With PET-MAD-S 1.6 (machine-learned potential), we obtain for Ca₈CdInZn₆ (space group Cmmm) a θD from elastic constants of 277.5 K.
With r2SCAN, we obtain for a neutral Se vacancy (site 4 of 8) in NbWMo2Se8 (space group Cm) (24-atom cell) a density of states within about 0.4 eV of the Fermi energy of 0.374 states/eV per atom.
With PET-OMAD-S+D3(BJ) (machine-learned potential), we obtain for HfS₄Sn (space group C2/c) an atomic volume of 20.9 Å³ per atom.
Calculations on a B dopant on a P site (B_P) (site 1 of 2) in La₅P₄S (space group C2/m) (sublattice concentration 1/12) with PBEsol yield a substitution energy E_sub of 4.41 eV.
Calculations on CoAg2Al2 (space group I4mm) with optB88-vdW yield a density of states within about 0.2 eV of the Fermi energy of 0.483 states/eV per atom, a spin polarization near the Fermi level of -0.24 % and a maximum spin magnetic moment on a single atom of 0.463 μ_B.
Calculations on the FePdZr₂ (110) surface (space group P4/mmm) (d_slab = 6.8 Å) with PET-OMat-S (machine-learned potential) yield a surface energy σ of 1.41 J m-2.
With r2SCAN, we obtain for the Co₄IrNi₃ (112̄0) surface (space group P3m1) (d_slab = 3.8 Å) (remark: doubtful: the cell isn't fully relaxed) a net magnetic moment μ of 1.40 μ_B/atom.
Calculations on the AgMo₆ (010) surface (space group Fmmm) (d_slab = 6.6 Å) with PBEsol yield a vacuum work function of 4.79 eV.
With PBEsol, we obtain for Nb3Mo2CrC2N4 (space group Cm) a density of states within about 0.4 eV of the Fermi energy of 0.363 states/eV per atom.
Calculations on CuS₂Sc₅Se₆ (space group R3m) with PBEsol yield a me* of 0.61 m_0.
Calculations on an In dopant on a Sn site (In_Sn) (site 1 of 3) in Ge₁₁Si₂Sn₃ (space group P3m1) (sublattice concentration 1/9) with HSE06 yield a theoretical electronic gap between occupied and empty levels of 0.000 eV.
With MS0, we obtain for the HfNb₂Si₂ (100) surface (space group P4/mbm) (d_slab = 6.8 Å) a density of states within about 0.2 eV of the Fermi energy of 0.988 states/eV per atom.
Calculations on the CdPb₅Se₆ (010) surface (space group C2/m) (d_slab = 19.1 Å) with HSE06 yield a theoretical Eg (direct) of 1.153 eV.
Calculations on the HfO₆TaV (100) surface (space group P4₂nm) (d_slab = 4.7 Å) with HSE06 yield a surface energy σ of 1.21 J m-2.
Calculations on a Ga dopant on a B site (Ga_B) (site 4 of 4) in B₄CrW₃ (space group P1) (sublattice concentration 1/16) with r2SCAN yield a lattice constant a of 3.093 Å, a lattice constant b of 3.125 Å, a c of 8.687 Å, a mean dopant-site bond length (CN = 2) of 2.086 Å and a ΔV/V (per-atom volumes) of 2.971 %.
With r2SCAN, we obtain for the (001) surface of Mg2ZnO3 (space group P4/nmm) (12.7 Å film) a surface energy σ of 0.81 J m-2.
Calculations on a Si dopant on an As site (Si_As) (site 3 of 5) in Al₃As₅In₃P (space group Pm) (sublattice concentration 1/10) with PBEsol (remark: doubtful) yield a total spin moment ms of the cell of 0.185 μ_B and a maximum spin magnetic moment on a single atom of 0.034 μ_B.
With PBEsol, we obtain for a neutral S vacancy defect (v_S) (site 2 of 3) in Ga₂MnS₃Te (space group P1) (35-site supercell) a total spin moment ms of the cell of 25 μ_B and a maximum spin magnetic moment on a single atom of 4.128 μ_B.
Calculations on a neutral Ir vacancy defect (v_Ir) in CuIr₂Ta (space group I4/mmm) (32-site supercell) with HSE06 yield a density of states within about 0.4 eV of the Fermi energy of 0.391 states/eV per atom.
With HSE06, we obtain for an In dopant on a Zn site (In_Zn) in AuCu₂Zn (space group P4/mmm) (sublattice concentration 1/8) (remark: doubtful: it includes the strain energy of another functional's geometry) a substitution energy E_sub of 0.30 eV.
With HSE06, we obtain for a Ca dopant on a Nb site (Ca_Nb) in alpha-NbPd₃ (sublattice concentration 1/9) a substitution energy E_sub of -0.24 eV.
Calculations on AlN₃Sc₂ (space group C2/m) with PBEsol yield an isotropic shear modulus μ (Hill approximation) of 156.9 GPa, a Young's modulus (Voigt–Reuss–Hill average) of 381.1 GPa, a νH of 0.215, a longitudinal sound velocity vl (polycrystalline) of 10.03 km s⁻¹, a polycrystalline shear wave velocity of 6.043 km s⁻¹ and a θD from elastic constants of 916.2 K.
With rMS-RPBEl, we obtain for CoFe₂MnPt₂ (space group P4mm) a net magnetic moment μ of 1.72 μ_B/atom.
With r2SCAN, we obtain for Ti substituting for Zr in Mg3Zr2 (space group R-3m) (1 in 14) a substitution energy E_sub of 0.14 eV.
Calculations on a Cu dopant on a Ta site (Cu_Ta) in TaSi₂ (tantalum disilicide) (space group P3₂12) (sublattice concentration 1/9) with OFR2 yield a density of states within about 0.4 eV of the Fermi energy of 0.287 states/eV per atom.
With PBEsol, we obtain for an I dopant on a Cl site (I_Cl) in Cl₆MnRb₂ (space group Fm3̄m) (sublattice concentration 1/24) a total spin moment ms of the cell of 12 μ_B and a maximum spin magnetic moment on a single atom of 2.843 μ_B.
Calculations on IrRh2Co4Ni (space group I4/mmm) with MACE-MPA-0 (machine-learned potential) yield a formation energy from the elements of 0.05 eV per atom.
With r2SCAN, we obtain for a Zr dopant on a Mo site (Zr_Mo) (site 2 of 2) in alpha-nickel molybdate (space group C2/m) (sublattice concentration 1/4) a substitution energy E_sub of -0.73 eV.
Calculations on ZnSiO3 (space group Pnma) with r2SCAN yield a directional harmonic mean hole mass ⟨1/mh*⟩⁻¹ of 1.963 m_0.
With PBEsol, we obtain for Gd substituting for In in Ti2InN (space group P63/mmc) (1 in 8) a lattice constant a of 3.063 Å, a c of 14.02 Å, a mean dopant-site bond length (CN = 12) of 3.050 Å and a ΔV/V (per-atom volumes) of 1.604 %.
With TM, we obtain for a neutral Mg vacancy defect (v_Mg) (site 3 of 3) in In₆Mg₆Sr (space group C2/m) (relative to the pure elements, supercell of 26 atoms) (remark: doubtful: it includes the strain energy of another functional's geometry) a formation energy of 0.87 eV.
With optB88-vdW, we obtain for a neutral Zr vacancy defect (v_Zr) in BCrZr (space group P4/nmm) (24-site supercell) a density of states within about 0.4 eV of the Fermi energy of 0.685 states/eV per atom and a maximum spin magnetic moment on a single atom of 0.000 μ_B.